When ordered SnSe0.75Te0.25 (R-3m) is calculated with optB88-vdW (remark: without LO-TO splitting), the ω_max(Γ) is 147 cm-1.